Calculated properties

LAK on r2SCAN geometries gives a Ga atom (bonded to 4 O; 2.77 Å from the defect) at interstitial H (charge -1; as H on metal; nearest metals Ga at 1.5 Å, Ga at 2.7 Å, Ga at 2.8 Å, Ga at 3.2 Å and Zn at 3.3 Å) in amorphous InGaZnO4 of low density (5.53 g/cm³) (remark: such values missed their lab check; a learned potential made the glass; usually not the lowest form at this charge; includes a lasting rearrangement of the glass) a ⁷¹Ga quadrupolar coupling constant C_Q of 17.3 MHz.
LAK on r2SCAN geometries gives a Ga atom (bonded to 4 O; 3.82 Å from the defect) at an O vacancy (charge 0; the missing O was bonded to 2 Ga and 1 Zn; nearest metals Ga at 1.6 Å, Ga at 1.7 Å, Zn at 2.6 Å, Ga at 3.0 Å and Ga at 3.3 Å) in amorphous Ga-Zn-O with Ga:Zn = 5:1 (remark: such values missed their lab check; a learned potential made the glass) a ⁷¹Ga quadrupolar coupling constant C_Q of 18.7 MHz.
HSE06 on r2SCAN geometries gives a Ga atom (bonded to 5 O at 1.82 to 2.15 Å) in amorphous In-Ga oxide (In:Ga = 1:5) (defect-free, quenched sample 4) (remark: such values missed their lab check; a learned potential made the glass) a ⁷¹Ga quadrupolar coupling constant C_Q of -26.7 MHz.
HSE06 on r2SCAN geometries predicts that a Ga atom (bonded to 4 O; 3.51 Å from the defect) at an O vacancy (charge +2; the missing O was bonded to 2 Ga and 1 Zn; nearest metals Ga at 2.0 Å, Ga at 2.4 Å, Zn at 2.7 Å, Ga at 3.5 Å and Ga at 3.7 Å) in amorphous Ga-Zn oxide (Ga:Zn = 1:1) (remark: such values missed their lab check; a learned potential made the glass; the sign means little, as η is near 1) has a ⁷¹Ga quadrupolar coupling constant C_Q of -10.4 MHz.
r2SCAN gives a Ga atom (bonded to 5 O at 1.88 to 2.02 Å) in a-InGaZnO (In:Ga:Zn = 1:1:2) (non-defective cell, melt-quench realization 7) (remark: such values missed their lab check; a learned potential made the glass) a ⁷¹Ga quadrupolar coupling constant C_Q of 19.8 MHz and a quadrupolar asymmetry of 0.47.
r2SCAN gives a Ga atom (bonded to 4 O; 3.12 Å from the defect) at an O vacancy holding one H (charge -1; as H on metal; the missing O was bonded to 2 In and 1 Ga; nearest metals In at 1.6 Å, Ga at 1.8 Å, In at 2.5 Å, Ga at 3.1 Å and Ga at 3.3 Å) in amorphous In-Ga-O with In:Ga = 1:2 (remark: such values missed their lab check; a learned potential made the glass; metals trap two of the electrons, and in HSE06 such forms are almost never as stable as charge +1) a ⁷¹Ga quadrupolar coupling constant C_Q of 22.4 MHz and a quadrupolar asymmetry of 0.34.
HSE06 on r2SCAN geometries gives a Ga atom (bonded to 4 O; 2.57 Å from the defect) at interstitial H (charge -1; as a hydroxyl; nearest metals In at 2.6 Å, Ga at 2.6 Å, In at 2.6 Å, In at 2.6 Å and Ga at 2.9 Å) in a-InGaZnO (In:Ga:Zn = 3:2:1) (remark: such values missed their lab check; a learned potential made the glass; it may ionize in a larger cell; metals trap two of the electrons, and in HSE06 such forms are almost never as stable as charge +1) a ⁷¹Ga quadrupolar coupling constant C_Q of 6.2 MHz.
HSE06 on r2SCAN geometries gives a Ga atom (bonded to 4 O at 1.81 to 1.85 Å) in a-InGaZnO (In:Ga:Zn = 1:2:1) (non-defective cell, melt-quench realization 7) (remark: such values missed their lab check; a learned potential made the glass) a ⁷¹Ga quadrupolar coupling constant C_Q of -18.9 MHz.
r2SCAN gives a Ga atom (bonded to 5 O at 1.90 to 2.02 Å) in glassy Ga2O3 (non-defective cell, melt-quench realization 7) (remark: such values missed their lab check; a learned potential made the glass) a ⁷¹Ga quadrupolar coupling constant C_Q of 13.3 MHz and a quadrupolar asymmetry of 0.30.
r2SCAN gives a Ga atom (bonded to 4 O; 3.05 Å from the defect) at an O vacancy with one H 3.6 Å away (charge -1; as H on metal; the missing O was bonded to 1 Ga and 3 Zn; the metals nearest to the vacant site are Zn at 1.2 Å, Ga at 1.6 Å, Zn at 2.4 Å, Ga at 3.0 Å and Ga at 3.5 Å) in a-InGaZnO (In:Ga:Zn = 1:3:2) (remark: such values missed their lab check; a learned potential made the glass; metals trap two of the electrons, and in HSE06 such forms are almost never as stable as charge +1) a ⁷¹Ga quadrupolar coupling constant C_Q of -18.3 MHz and a quadrupolar asymmetry of 0.54.
LAK on r2SCAN geometries gives a Ga atom (bonded to 4 O; 3.64 Å from the defect) at an O vacancy with one H 2.8 Å away (charge -1; as H on metal; the missing O was bonded to 2 Ga and 1 Zn; the metals nearest to the vacant site are Ga at 1.5 Å, Ga at 1.5 Å, Zn at 2.6 Å, Ga at 3.5 Å and Zn at 3.5 Å) in amorphous Ga-Zn-O with Ga:Zn = 2:1 (remark: such values missed their lab check; a learned potential made the glass; metals trap two of the electrons) a ⁷¹Ga quadrupolar coupling constant C_Q of 12.6 MHz.
HSE06 on r2SCAN geometries gives a Ga atom (bonded to 4 O at 1.79 to 1.88 Å) in amorphous In-Ga oxide (In:Ga = 1:1) (defect-free, quenched sample 8) (remark: such values missed their lab check; a learned potential made the glass) a ⁷¹Ga quadrupolar coupling constant C_Q of -19.7 MHz.
HSE06 on r2SCAN geometries gives a Ga atom (bonded to 4 O; 3.71 Å from the defect) at interstitial H (charge -1; as a hydroxyl; nearest metals Zn at 2.5 Å, Zn at 2.5 Å, Zn at 2.8 Å, Zn at 2.9 Å and Ga at 3.0 Å) in amorphous Ga-Zn-O with Ga:Zn = 1:5 (remark: such values missed their lab check; a learned potential made the glass; metals trap two of the electrons, and in HSE06 such forms are almost never as stable as charge +1; includes a lasting rearrangement of the glass) a ⁷¹Ga quadrupolar coupling constant C_Q of -14.9 MHz.
r2SCAN gives a Ga atom (bonded to 4 O at 1.82 to 1.87 Å) in a-InGaZnO (In:Ga:Zn = 2:3:1) (non-defective cell, melt-quench realization 4) (remark: such values missed their lab check; a learned potential made the glass) a ⁷¹Ga quadrupolar coupling constant C_Q of 16.0 MHz and a quadrupolar asymmetry of 0.78.
LAK on r2SCAN geometries predicts that a Ga atom (with a share of the trapped electrons; neighbours O at 1.84, 1.85 and 2.01 Å; nearest metal In at 2.68 Å; 1.64 Å from the defect) at an O vacancy (charge 0; the missing O was bonded to 2 In and 1 Ga; nearest metals In at 1.6 Å, Ga at 1.6 Å, In at 2.3 Å, In at 3.2 Å and Ga at 3.5 Å) in amorphous In-Ga-O with In:Ga = 3:1 (remark: such values missed their lab check; a learned potential made the glass) has a ⁷¹Ga quadrupolar coupling constant C_Q of 29.5 MHz and a quadrupolar asymmetry of 0.32.
HSE06 on r2SCAN geometries gives a Ga atom (bonded to 4 O; 3.74 Å from the defect) at an O vacancy (charge 0; the missing O was bonded to 2 In and 2 Zn; nearest metals Zn at 1.4 Å, Zn at 1.5 Å, In at 2.4 Å, In at 2.6 Å and Zn at 3.6 Å) in amorphous In-Ga-Zn oxide (In:Ga:Zn = 3:1:1) (remark: such values missed their lab check; a learned potential made the glass) a ⁷¹Ga quadrupolar coupling constant C_Q of 11.3 MHz.
LAK on r2SCAN geometries gives a Ga atom (bonded to 4 O; 3.51 Å from the defect) at an O vacancy (charge +2; the missing O was bonded to 1 Ga and 3 Zn; nearest metals Zn at 2.0 Å, Zn at 2.5 Å, Zn at 2.8 Å, Zn at 2.8 Å and Ga at 3.0 Å) in amorphous In-Ga-Zn oxide (In:Ga:Zn = 1:3:6) (remark: such values missed their lab check; a learned potential made the glass; includes a lasting rearrangement of the glass; the sign means little, as η is near 1) a ⁷¹Ga quadrupolar coupling constant C_Q of -17.8 MHz.
HSE06 on r2SCAN geometries gives a Ga atom (bonded to 4 O; 3.05 Å from the defect) at an O vacancy holding two H (charge 0; as two H on metals; the missing O was bonded to 2 In and 1 Zn; nearest metals Zn at 2.0 Å, In at 2.1 Å, Zn at 2.9 Å, In at 3.1 Å and Zn at 3.4 Å) in a-InGaZnO (In:Ga:Zn = 2:1:2) (remark: such values missed their lab check; a learned potential made the glass; includes a lasting rearrangement of the glass) a ⁷¹Ga quadrupolar coupling constant C_Q of 11.8 MHz.
HSE06 on r2SCAN geometries gives a Ga atom (neighbours O at 1.83, 1.88 and 1.96 Å; H at 1.54 Å; nearest metal Ga at 2.81 Å; 1.54 Å from the defect) at interstitial H (charge -1; as H on metal; nearest metals Ga at 1.5 Å, Ga at 2.6 Å, Ga at 2.6 Å, In at 2.9 Å and Zn at 3.2 Å) in a-InGaZnO (In:Ga:Zn = 1:4:1) (remark: such values missed their lab check; a learned potential made the glass; usually not the lowest form at this charge; includes a lasting rearrangement of the glass; the sign means little, as η is near 1) a ⁷¹Ga quadrupolar coupling constant C_Q of 32.0 MHz and a quadrupolar asymmetry of 0.91.
LAK on r2SCAN geometries gives a Ga atom (bonded to 5 O; to 4 O without the defect; 3.83 Å from the defect) at interstitial H (charge -1; as H on metal; nearest metals Zn at 1.6 Å, Zn at 1.7 Å, Zn at 2.8 Å, Zn at 2.8 Å and Ga at 3.0 Å) in a-InGaZnO (In:Ga:Zn = 2:1:3) (remark: such values missed their lab check; a learned potential made the glass; usually not the lowest form at this charge) a ⁷¹Ga quadrupolar coupling constant C_Q of 14.6 MHz.
HSE06 on r2SCAN geometries gives a Ga atom (bonded to 4 O; 3.90 Å from the defect) at an O vacancy (charge +2; the missing O was bonded to 3 In and 2 Zn; nearest metals In at 2.3 Å, Zn at 2.5 Å, In at 2.5 Å, Zn at 2.5 Å and In at 2.6 Å) in a-InGaZnO (In:Ga:Zn = 4:1:1) (remark: such values missed their lab check; a learned potential made the glass; includes a lasting rearrangement of the glass) a ⁷¹Ga quadrupolar coupling constant C_Q of 21.7 MHz.
HSE06 on r2SCAN geometries gives a Ga atom (bonded to 5 O; 3.45 Å from the defect) at an O vacancy (charge +2; the missing O was bonded to 2 In and 1 Ga; nearest metals In at 2.0 Å, In at 2.1 Å, Ga at 2.4 Å, In at 2.9 Å and Ga at 3.4 Å) in amorphous In-Ga-O with In:Ga = 2:1 (remark: such values missed their lab check; a learned potential made the glass; includes a lasting rearrangement of the glass) a ⁷¹Ga quadrupolar coupling constant C_Q of -10.0 MHz.
HSE06 on r2SCAN geometries predicts that a Ga atom (bonded to 4 O; 3.76 Å from the defect) at an O vacancy with one H 2.6 Å away (charge -1; as H on metal; the missing O was bonded to 4 Zn; the metals nearest to the vacant site are Zn at 1.5 Å, Zn at 1.6 Å, Zn at 1.8 Å, Zn at 2.1 Å and Zn at 3.5 Å) in amorphous Ga-Zn-O with Ga:Zn = 1:2 (remark: such values missed their lab check; a learned potential made the glass; metals trap two of the electrons, and in HSE06 such forms are almost never as stable as charge +1) has a ⁷¹Ga quadrupolar coupling constant C_Q of 19.9 MHz.
r2SCAN gives a Ga atom (bonded to 4 O at 1.81 to 1.89 Å) in amorphous In-Ga-Zn oxide (In:Ga:Zn = 2:1:1) (defect-free, quenched sample 8) (remark: such values missed their lab check; a learned potential made the glass) a ⁷¹Ga quadrupolar coupling constant C_Q of -25.4 MHz and a quadrupolar asymmetry of 0.77.